Simulation summary

Q: What does PBEsol ΔSCF on r2SCAN+rVV10 geometries give for a surface O atom (bonded to Si, and to W of the adsorbate; 0.1 Å below the adsorbate-free surface's top heavy atom) beside the adsorbed product of the step O-WF5* + Si2H6 → O-WHF4* + SiH2(SiH3)F (earlier: WF6 binds at O-H and loses F as HF) on OH-terminated α-cristobalite SiO2(101) bearing 4.9 single Si–OH groups per square nanometer (θ = 0.61 nm⁻²) (remark: its lab check passed, but had no case like this; the product may have lower forms)?
A: The O 1s XPS binding energy referred to the vacuum level of the surface before adsorption and calibrated to a single measured peak is 538.09 eV and the O 1s chemical shift referenced to the substrate's own O 1s line is 0.15 eV.

Task: estimate the PBEsol ΔSCF on r2SCAN+rVV10 geometries result for an O atom (in O2; bonded to O, and to Si of the surface; accepting an H bond from N) of reacted O3 (split into O2 (on Si) and H2NO (with NH2 from the slab, with no bond to the surface)) on (0001)-oriented β-Si3N4 with surface concentrations of 6.0 × 10¹⁴ NH2/cm² and 6.0 × 10¹⁴ NH/cm² (θ = 0.67 nm⁻²) (remark: its lab check passed, but had no case like this; other products may be lower; less sure, as electrons probably drifted into a level that the hole pulls down).
Answer: O 1s XPS binding energy referred to the vacuum level of the surface before adsorption and calibrated to a single measured peak 536.84 eV

Q: What does r2SCAN ΔSCF on r2SCAN+rVV10 geometries give for a surface O atom (bonded to 2 Hf, and to Hf of the adsorbate; 0.2 Å below the adsorbate-free surface's top heavy atom) beside intact adsorbed HfCl4 on (001) facet of monoclinic-phase HfO2, fluorinated to 7.6 bridging F per nm² (θ = 0.95 nm⁻²) (remark: its lab check passed, but had no case like this; one of several forms of this termination; the surface is metastable, as it has a lower form)?
A: The O 1s XPS binding energy referred to the vacuum level of the surface before adsorption and calibrated to a single measured peak is 536.55 eV, the O 1s chemical shift referenced to the substrate's own O 1s line is 0.11 eV, the O 1s XPS shift due to initial-state effects, measured from the substrate's own peak is -0.08 eV and the final-state contribution to the O 1s core-level shift relative to the substrate peak is 0.19 eV.

Task: estimate the r2SCAN ΔSCF on r2SCAN+rVV10 geometries result for a surface O atom (bonded to 3 Mo, and to Zr of the adsorbate; 0.1 Å above the adsorbate-free surface's top heavy atom; one of 2 alike) beside intact adsorbed Zr(NMe2)4 on (110) surface of molybdenum with a 2×1 superstructure of oxygen in threefold hollows at half-monolayer coverage (θ = 0.89 nm⁻²) (remark: its lab check passed, but had no case like this; partly dissociated, with a bond stretched by over 18%).
Answer: O 1s core-level binding energy relative to E_F (calibrated against one experimental peak) 530.69 eV

Q: What does HSE06 ΔSCF on r2SCAN+rVV10 geometries give for chlorinated rutile TiO2(110), with 2.6 terminal Cl and 2.6 bridging Cl per nm² (remark: its lab check passed, but had no case like this)?
A: The oxygen 1s ionisation energy (interior line, approx. 6 Å below the surface, relative to vacuum, calibrated against a single measured line) is 536.67 eV.

Q: What does PBEsol ΔSCF on r2SCAN+rVV10 geometries give for a surface O atom (bonded to Ga, Zn and In; 2.1 Å below the surface's top heavy atom) of bare amorphous InGaZnO4 (remark: its lab check passed, but had no case like this; one small patch, and a learned potential made the glass)?
A: The O 1s photoelectron peak position on a vacuum-referenced binding-energy scale calibrated with one experimental line is 536.56 eV and the O 1s chemical shift referenced to the substrate's own O 1s line is 0.47 eV.

Q: What does HSE06 ΔSCF on r2SCAN+rVV10 geometries give for an O atom (in C4H12HfO4; bonded to C and Hf, and to Si of the surface; one of 2 alike) of reacted Hf(OMe)4 (turned into C4H12Cl2HfO4 (with Cl2 from the slab, on Si)) on 2×1-reconstructed Si(100) slab with both atoms of every dimer singly Cl-terminated (θ = 0.85 nm⁻²) (remark: its lab check passed, but had no case like this; other products may be lower)?
A: The O 1s XPS binding energy referred to the vacuum level of the surface before adsorption and calibrated to a single measured peak is 537.91 eV.

Task: estimate the r2SCAN ΔSCF on r2SCAN+rVV10 geometries result for a surface O atom (bonded to 2 Al, and to C of the adsorbate; 0.3 Å above the adsorbate-free surface's top heavy atom) beside intact adsorbed hexafluoroacetylacetone (enol) on bare α-Al2O3 (0001) substrate (θ = 0.73 nm⁻²) (remark: its lab check passed, but had no case like this; at best metastable, as a reacted form is lower; a bond of the surface opens).
Answer: O 1s XPS binding energy referred to the vacuum level of the surface before adsorption and calibrated to a single measured peak 537.41 eV, O 1s chemical shift referenced to the substrate's own O 1s line 2.07 eV, O 1s XPS shift due to initial-state effects, measured from the substrate's own peak 1.96 eV and final-state contribution to the O 1s core-level shift relative to the substrate peak 0.11 eV

Q: What does PBEsol ΔSCF on r2SCAN+rVV10 geometries give for an O atom (bonded to H and C, and to Mg of the surface; donating an H bond to O) of intact adsorbed MeOH on clean MgO(100) surface (θ = 0.71 nm⁻²)?
A: The O 1s XPS binding energy referred to the vacuum level of the surface before adsorption and calibrated to a single measured peak is 537.50 eV and the O 1s chemical shift referenced to the substrate's own O 1s line is 3.46 eV.

Q: What does RPBE ΔSCF on r2SCAN+rVV10 geometries give for a surface O atom (bonded to 3 Ru, and to Hf of the adsorbate; 0.1 Å above the adsorbate-free surface's top heavy atom) beside intact adsorbed HfF4 on Ru(0001), with a quarter layer of O in hcp hollows (2×2) (coverage 0.99 per nm²) (remark: its lab check passed, but had no case like this)?
A: The O 1s core-level binding energy relative to E_F (calibrated against one experimental peak) is 530.56 eV.

Q: What does LAK ΔSCF on r2SCAN geometries give for an O atom (bonded to 1 Al at 1.87 Å, 2 Hf at 2.06 to 2.15 Å and 1 W at 2.59 Å; bonded to the added Al; 1.7 Å into the monoclinic HfO2(010) from the electrode's outer plane) at Al on W's site (in the electrode's outer plane) in a stack of monoclinic-phase HfO2(010) capacitor with W(110) electrodes and 5.6 excess O atoms per nm² (remark: atoms' shifts narrowly missed their lab check; one small model of the interface; the oxide's binding energies are probably too high)?
A: The O 1s core-level binding energy referenced to E_F and calibrated against one experimental peak is 530.73 eV.

Q: What does PBEsol ΔSCF on r2SCAN+rVV10 geometries give for a surface O atom (bonded to H and 3 La; 0.2 Å below the adsorbate-free surface's top heavy atom) beside the adsorbed product of the step O-H* + MoO2Cl2 → O-MoO2Cl* + HCl on hydroxylated hexagonal La2O3(0001), with 10.0 OH per nm² (coverage 0.83 per nm²) (remark: its lab check passed, but had no case like this; one of several forms of this termination; the surface is metastable, as it has a lower form; the product may have lower forms; a little less sure, as it converged slowly)?
A: The O 1s XPS binding energy referred to the vacuum level of the surface before adsorption and calibrated to a single measured peak is 534.36 eV.

Task: estimate the PBEsol ΔSCF on r2SCAN+rVV10 geometries result for an O atom (in CO; bonded to C) of reacted Mo(CO)6 (split into C5MoO5 (on Ir and O) and CO (on Ir)) on Ir(111), with a quarter layer of O in fcc hollows (2×2) (coverage 0.98 per nm²) (remark: its lab check passed, but had no case like this; other products may be lower).
Answer: O 1s core-level binding energy relative to E_F (calibrated against one experimental peak) 530.37 eV